r²SCAN ΔSCF on r²SCAN+rVV10 geometries run on wurtzite ZnO(10-10) face after fluorination to 11.9 F atoms per nm², surface Zn atom (bonded to 2 O and F, and to F of the adsorbate; 2.7 Å below the adsorbate-free surface's top heavy atom) beside reacted F2 (split into 2 × F (on Zn)), surface coverage 0.75 nm⁻² (remark: its lab check passed, but had no case like this; the surface is metastable, as it has a lower form; its calibration, in a metal, may not carry over; other products may be lower) finished: Zn 2p3/2 core ionization energy (relative to the vacuum level of the surface with no adsorbate, calibrated using one experimental peak) = 1028.79 eV
HSE06 ΔSCF on r²SCAN+rVV10 geometries run on bare AlN(10-10), N atom (in C4H12N2Sn; bonded to 2 C and Sn) of reacted Sn(NMe2)4 (split into C4H12N2Sn (on Al and N), C2H6N (on Al and N) and C2H6N (on Al)), coverage 0.59 per nm² (remark: its lab check passed, but had no case like this; other products may be lower) finished: N 1s core ionization energy (relative to the vacuum level of the surface with no adsorbate, calibrated using one experimental peak) = 402.01 eV, binding energy offset of the nitrogen 1s photoemission peak from the substrate's own peak = 0.89 eV
CCSD(T)//ωB97X-D3(BJ) run on gaseous FeCl2(CO)2, name: dicarbonyldichloroiron (remark: not checked against measurements; spin-contaminated) finished: vertical electron affinity EA_v = 1.56 eV, EA_ad = 2.50 eV, anion vertical electron detachment energy (VEDE) = 3.03 eV
transition-state theory on HSE06-D3(BJ)//r²SCAN+rVV10 run on α-cristobalite SiO₂(101) at a surface fluorine density of 4.9 nm⁻², ligand transfer F* + WCl6 → Cl* + WFCl5, which hands Cl to a top Si atom (originally bonded to 3 O and 1 F), A = 1.63 nm² per surface cell (remark: r2SCAN+rVV10 missed its lab check on barriers) finished: log10 r (r in s⁻¹ per free site) from the gas phase at 1 Torr, 150 °C = -17.3, log10 r (r in s⁻¹ per free site) from the gas phase at 1 Torr, 250 °C = -14.0, log10 r (r in s⁻¹ per free site) from the gas phase at 1 Torr, 350 °C = -11.7, log10 of the rate coefficient in s⁻¹ for crossing the activation barrier from the adsorbed state, 150 °C = -11.5, log10 of the rate coefficient in s⁻¹ for crossing the activation barrier from the adsorbed state, 250 °C = -7.1, log10 of the rate coefficient in s⁻¹ for crossing the activation barrier from the adsorbed state, 350 °C = -4.1
LAK on r²SCAN geometries run on amorphous Ga-Zn oxide (Ga:Zn = 1:2), O atom (neighbours Zn at 1.87 Å (which has 3 O), Zn at 2.01 Å (4 O), Zn at 2.03 Å (3 O), Zn at 2.03 Å (5 O); 2.61 Å from the defect) at an O vacancy holding one H (charge +1; as H on metal; the missing O was bonded to 4 Zn; nearest metals Zn at 1.7 Å, Zn at 1.9 Å, Zn at 2.1 Å, Zn at 2.4 Å and Zn at 3.4 Å) (remark: such values missed their lab check; a learned potential made the glass) finished: ¹⁷O C_Q = -3.15 MHz, quadrupolar asymmetry parameter η_Q = 0.61
r²SCAN on HSE06 geometries run on 4H-silicon carbide, ruthenium interstitial defect, 4H polytype, charge -1, spin 1/2, about C1 symmetry, nucleus: Si with 4 C at 1.86 to 2.01 Å and 1 Ru at 2.28 Å, 2.28 Å from the atom with the most spin finished: net spin within the atom's Voronoi cell = 0.006 electrons
DFT (r2SCAN) run on Pd2Si (space group P-62m), (10-10) surface, Fe2P-type structure, 16.8 Å slab, relaxed in the 1×1 cell, cut between atomic planes 1.49 Å apart, with Pd and Si outermost on one side and Pd on the other, on the side cut with Pd and Si outermost, for the outermost Pd atom (remark: may depend on the slab's thickness; the slab may have begun to change phase, so it may depend on the thickness) finished: outward relaxation relative to the bulk-terminated position = 0.04 Å, lateral displacement relative to the bulk-terminated position = 0.21 Å, q_Bader = -0.44 e, nearest Pd–Si separation = 2.404 Å
r²SCAN+rVV10 on r²SCAN geometries run on ruthenium metal (space group P6₃/mmc, no. 194), cleavage fracture on a (0001) plane decorated with Pt_Ru substitutional defects, platinum sheet concentration 3.95/nm², equivalent to 1 in every 4 primitive planar cells, neutral supercell, split at an interlayer distance of 2.13 Å (remark: the same calculation in r2SCAN missed its lab check) finished: change in relaxed ideal work of fracture per Pt atom (energy at the new surface minus that in the bulk, negative if embrittling) = -0.78 eV, relative change in relaxed W_sep vs. the pure crystal = -7.6 %
PBEsol ΔSCF on r²SCAN+rVV10 geometries run on clean (111) surface of aluminum, C atom (in C4H10AlO; bonded to 3 H and Al) of the adsorbed product of the step AlMe2(OiPr) → AlMe(OiPr)* + Me*, surface coverage 0.91 nm⁻² (remark: its lab check passed, but had no case like this; the product may have lower forms; the hole is probably overscreened in this small cell) finished: C 1s BE (vs. E_F, one-point calibration to experiment) = 284.08 eV
r²SCAN+rVV10 run on pristine InP(110), surface In atom (bonded to 3 P, and to Cl of the adsorbate; 0.5 Å below the adsorbate-free surface's top heavy atom) beside intact adsorbed SiMe3Cl, surface coverage 0.68 nm⁻² finished: shortest In–P bond length = 2.52 Å, largest bonded In–P distance = 2.54 Å, In–Cl bond length to the adsorbate = 2.82 Å
binary-encounter-Bethe (BEB) theory on G0W0 levels//ωB97X-D3(BJ) run on gaseous MnBr2, name: manganese dibromide (remark: not checked against measurements) finished: ⟨σ_ion v⟩ for Maxwellian electrons at kT_e = 2 eV = 3.9e-16 m³/s, ⟨σ_ion v⟩ for Maxwellian electrons at kT_e = 3 eV = 3.2e-15 m³/s, ⟨σ_ion v⟩ for Maxwellian electrons at kT_e = 5 eV = 2e-14 m³/s, ⟨σ_ion v⟩ for Maxwellian electrons at kT_e = 10 eV = 9.6e-14 m³/s
PBEsol on HSE06 geometries run on tetragonal rutile stannic oxide, gallium incorporated on the tin sublattice neighboring fluorine incorporated on the oxygen sublattice, charge +1, spin 1/2, about Cs symmetry, nucleus: F with 2 Sn at 2.14 to 2.15 Å and 1 Ga at 2.36 Å, part of the defect, 3.17 Å from the atom with the most spin finished: net spin within the atom's Voronoi cell = 0.000 electrons
LAK on r²SCAN geometries run on amorphous multicomponent oxide with In, Ga and Zn cations in a mole ratio of 2:1:3, In atom (bonded to 6 O; 2.76 Å from the defect) at an O vacancy (charge +2; the missing O was bonded to 2 In and 1 Zn; nearest metals Zn at 2.1 Å, In at 2.4 Å, In at 2.8 Å, Zn at 3.1 Å and Zn at 3.1 Å) (remark: such values missed their lab check, which had only other elements; a learned potential made the glass; includes a lasting rearrangement of the glass) finished: nuclear quadrupole interaction constant C_Q(¹¹⁵In) = 327 MHz
DFT (r2SCAN) run on ScAl (space group Pm-3m), dissolved Sb, rich limits set by the pure elements or spontaneous vacancies, ignoring other compounds (remark: this method missed its lab check; may not be converged with the cell's size; this route is in doubt) finished: equilibrium activation energy for diffusion by the Sc vacancy mechanism, relative to its most stable site (Sc-rich limit) = 4.50 eV, equilibrium activation energy for diffusion by the Sc vacancy mechanism, relative to its most stable site (Al-rich limit) = 1.55 eV
DFT (r2SCAN) run on wurtzite beryllia, hydrogen interstitial defect neighboring a hydrogen interstitial defect, charge 0, C3v symmetry, local vibrational mode: the highest of 3, mainly a stretch of H-H finished: Δω_harm (H → D at both defect H atoms) = -1418.1 cm-1, ratio of harmonic wavenumbers before and after replacing both H atoms in the defect with deuterium = 1.413
DFT (r2SCAN) run on oxygen-deficient, lanthanum-doped HfO₂ in the polar Pca21 structure (compensating vacancies on 3.12% of O sites, dopants on 12.5% of cation sites and filling adjacent cation layers one by one along the c axis), Hf₂₈La₄O₆₂ cell relaxed to zero stress, spatially uniform P reversal passing through the tetragonal configuration (remark: the same calculation in r2SCAN+rVV10 missed its lab check; the polar phase is strongly distorted; the tetragonal structure is no minimum here, so the path may pass by others; real films switch at far lower fields) finished: intrinsic coercive field from the maximum slope of the switching path, forward = 23.3 MV/cm, homogeneous-switching coercive field from the path's steepest slope, backward = 6.5 MV/cm
DFT (r2SCAN) run on an extra Ni atom in amorphous Hf2Si2O5N2, charge +1, mean over cells (remark: not checked against measurements; a learned potential made the glass) finished: barrier for 10 Å migration out of its deepest site = 1.92 eV
hybrid DFT (HSE06) run on interstitial F near the a-Al₂O₃/a-InGaZnO₄ interface, a-InGaZnO₄, 6.3 Å from interface 2, bonding 2 In (charge +1) / 2 In + 1 Zn (charge -1) (remark: one site in one model; a metastable level; includes a wider rearrangement of the stack; the defect moves or rebonds away from this site; not converged with the cell's size; its depth differs with its charge; this method missed its lab check; includes rebonding) finished: optical (vertical) transition level ε_opt(0→-1) with respect to the valence band maximum of amorphous InGaZnO₄ = 2.99 eV, structural relaxation energy after vertical charging, q = 0 to q = -1 = 2.21 eV, offset ΔQ of the potential energy minima in the configuration coordinate diagram, 0/-1 = 25.9 amu^½ Å
DFT (r2SCAN) run on molybdenum mononitride (space group Pnma, no. 62), migration of the palladium interstitial, lattice constants b < c < a finished: Bader charge of Pd in the lowest-energy configuration = -0.71 e, local magnetic moment on Pd in the most stable configuration = 0 Bohr magnetons, defect-induced volume change upon relaxation, lowest-energy state = 22.7 Å³, closest Pd-Mo contact in the lowest-energy structure = 2.40 Å, closest Pd-N contact in the lowest-energy structure = 2.68 Å
DFT (r2SCAN) run on Au substituting for W in amorphous Ru₄₆W₂₈N₂₆, average over sites (remark: not checked against measurements; a learned potential made the glass; only 1 site gave a value; sites were chosen for an easy hop of the host's atom) finished: vacancy binding energy, E_b, with a neighbouring W vacancy (positive if attractive) = -0.80 eV, activation energy of the vacancy hop relative to that of W itself (difference in barriers minus vacancy binding) = 0.77 eV
LAK on r²SCAN geometries run on amorphous indium gallium oxide with an atomic In:Ga ratio of 1:5, O atom (bonded to 3 Ga; 3.47 Å from the defect) at an O vacancy (charge +2; the missing O was bonded to 3 Ga; nearest metals Ga at 1.9 Å, Ga at 1.9 Å, Ga at 2.0 Å, Ga at 3.5 Å and Ga at 3.6 Å) (remark: such values missed their lab check; a learned potential made the glass) finished: ¹⁷O C_Q = 5.34 MHz
r²SCAN+rVV10 run on rearranged form of fluorinated α-Al2O3(1-102), with terminal F and bridging F, after adsorbing 6.6 HF per nm², A = 1.22 nm² per surface cell (remark: a rebuilt layer, which a real surface needn't reach) finished: Bader charge state (average net charge) of newly added H attached to 1 O = 0.65 e, mean H-O bond length for added H bonded to 1 O = 0.980 Å
r²SCAN ΔSCF on HSE06 geometries run on amorphous In₂O₃ capped with amorphous HfO₂, O atom (bonded to 3 In at 2.04 to 2.11 Å; 2.9 Å from the defect's centre; 3.2 Å into the amorphous In2O3 from the interface) at an In vacancy with added 3 H (charge 0; 3.4 Å into the amorphous In2O3 from the interface) in a stack (remark: atoms' shifts narrowly missed their lab check; one small model of the interface; includes a wider rearrangement of the stack) finished: O 1s binding energy shift with respect to the same atom without the defect = -0.14 eV
G0W0@ωB97X-D3(BJ)//ωB97X-D3(BJ) run on gaseous InEt3, name: triethylindium finished: ionization energy of occupied level 1, counted from the highest, degenerate levels grouped = 8.6 eV